Compound & Symmetry & Case & Method & Calculated smallest direct gap [eV] \\
\hline
monoclinic Pb$_{7}$GeO$_{8}$ & Cm & -2% biaxial strain in the (001) plane & PBE & 1.081 \\
orthorhombic B$_{2}$NP & Cmm2 & - & GW (G0W0@PBE) & 2.013 \\